Calculated properties

Task: estimate the transition-state theory on optB88-vdW//r²SCAN+rVV10 (no better than guessing on published processes) result for the initial uptake of (cyclopentadienyl)tris(dimethylamido)hafnium with no inhibitor on Si(100)-(2×1) in which every dimer bears one OH and one H, with the OH lined up on the same side of the row, compared with amorphous SiO₂ at 4.1 OH per nm² (precursor pressure at the surface 10 Pa) (remark: r2SCAN+rVV10 missed its lab check on sticking probabilities; first steps on ideal surfaces, not a film's selectivity; one patch of a glass that a learned potential made; the slab has a lower form; this approach missed its lab check on selectivity).
Answer: log10 of the uptake rate on hydroxylated Si over that on SiO₂ at 150 °C 0.0, log10 of the uptake rate on hydroxylated Si over that on SiO₂ at 250 °C 0.0 and log10 of the uptake rate on hydroxylated Si over that on SiO₂ at 350 °C 0.0